DFT results

NiPd2Sb4 (R-3m) was studied in r2SCAN+rVV10, where its electronic density of states near the Fermi level (within about 0.2 eV) equals 0.492 states/eV per atom. ErGa4Hf2 (I4/mmm) was studied in MS-B86bl (remark: doubtful), where its electronic density of states near the Fermi level (within about 0.2 eV) equals 1.158 states/eV per atom and its spin polarization near the Fermi level equals -42.24 %. Within vdW-DF-cx, AuNi5 (P4/mmm) is found to have an electronic density of states near the Fermi level (within about 0.2 eV) of 1.617 states/eV per atom, a spin polarization near the Fermi level of -74.53 % and a largest atomic spin magnetic moment of 0.616 μB. Within optB88-vdW, AuIn2IrMg4 (P-6m2) is found to have an electronic density of states near the Fermi level (within about 0.2 eV) of 0.378 states/eV per atom. Within GGA-PBEsol, Ag2Cu3Ru (P3m1) (-1.2% biaxial strain in the (0001) plane) is found to have an electronic density of states near the Fermi level (within about 0.2 eV) of 0.635 states/eV per atom, a spin polarization near the Fermi level of 0.82 % and an average in-plane normal stress (+ tensile, − compressive) of -4.524 GPa. Within OFR2, Ag2InNi3 (C2) is found to have an electronic density of states near the Fermi level (within about 0.2 eV) of 0.862 states/eV per atom. Ag8Ni (I4/mmm) (+3% biaxial strain in the (001) plane, other dimensions held) was studied in DFT-LDA (remark: doubtful), where its electronic density of states near the Fermi level (within about 0.2 eV) equals 0.358 states/eV per atom. Within MS-B86bl, Pd6TaZn (P4/mmm) (at 3 GPa) is found to have an electronic density of states near the Fermi level (within about 0.2 eV) of 0.428 states/eV per atom.